Simulation summary

Compound	Space group	Functional	Result
orthorhombic TaNb6Ir	Cmmm, orthorhombic	r²SCAN	magnitude of e²qQ/h at the Ir site 17.2 MHz; highest NQR transition frequency for Ir 9.29 MHz
orthorhombic Ti2IrGa	Cmmm, orthorhombic	r²SCAN	magnitude of e²qQ/h at the Ir site 170 MHz; highest NQR transition frequency for Ir 96.2 MHz
tetragonal SrMnIrP2	I-4m2, tetragonal	r²SCAN	magnitude of e²qQ/h at the Mn site 12.8 MHz; highest NQR transition frequency for Mn 3.85 MHz; Vzz(Ir) 16.4 ×10²¹ V/m²; electric field gradient asymmetry η at the iridium nucleus 0.00; magnitude of e²qQ/h at the Ir site 324 MHz; highest NQR transition frequency for Ir 162 MHz
orthorhombic La3CuAu	Cmcm, orthorhombic	r²SCAN	magnitude of e²qQ/h at the Au site 23.6 MHz; highest NQR transition frequency for Au 11.9 MHz
monoclinic La2Ir2Al3	C2/m, monoclinic	r²SCAN	magnitude of e²qQ/h at the Ir site 493 MHz; highest NQR transition frequency for Ir 253 MHz
monoclinic PdAg4Au	C2/m, monoclinic	r²SCAN	magnitude of e²qQ/h at the Au site 112 MHz; highest NQR transition frequency for Au 56.2 MHz
LiAuF4	C2/c	r²SCAN	magnitude of e²qQ/h at the Au site 295 MHz; highest NQR transition frequency for Au 149 MHz
tetragonal MgHgCd2S4	I-42m, tetragonal	r2SCAN+rVV10	magnitude of e²qQ/h at the Hg site 27.7 MHz; highest NQR transition frequency for Hg 13.8 MHz
tetragonal Ti5VAu2	P-4m2, tetragonal	r²SCAN	magnitude of e²qQ/h at the Au site 50.1 MHz; highest NQR transition frequency for Au 25.5 MHz
hexagonal CsBaHg4	P6/mmm, hexagonal	r²SCAN	magnitude of e²qQ/h at the Hg site 229 MHz; highest NQR transition frequency for Hg 114 MHz
orthorhombic La5IrAu2	Pbam, orthorhombic	r²SCAN	magnitude of e²qQ/h at the Au site 367 MHz; highest NQR transition frequency for Au 188 MHz
tetragonal Ba2LaMg	P4mm, tetragonal	r²SCAN	magnitude of e²qQ/h at the Mg site 0.344 MHz; highest NQR transition frequency for Mg 0.103 MHz
orthorhombic Na2AuAs	Cmcm, orthorhombic	r²SCAN	magnitude of e²qQ/h at the Au site 602 MHz; highest NQR transition frequency for Au 314 MHz
SrAuZn2Ge	I4mm	r²SCAN	magnitude of e²qQ/h at the Au site 170 MHz; highest NQR transition frequency for Au 85.2 MHz
orthorhombic BaAg2AuIn	Imm2, orthorhombic	r²SCAN	magnitude of e²qQ/h at the Au site 222 MHz; highest NQR transition frequency for Au 120 MHz
tetragonal Pd2AuAl3	P4/mmm, tetragonal	r²SCAN	magnitude of e²qQ/h at the Au site 50.2 MHz; highest NQR transition frequency for Au 25.1 MHz